oxygen vacancy containing a single hydrogen atom, amorphous InGaZnO₄, 270 K/ps cooling (Fermi level at the conduction band minimum (CBM), statistics over 23 possible electron trap sites) was studied in HSE06 hybrid DFT (remark: a learned potential made the glass; not checked against measurements), where its share of sites whose stable charge is +1 equals 91 %, its share of sites whose stable charge is 0 equals 4 % and its share of sites whose stable charge is -1 equals 4 %.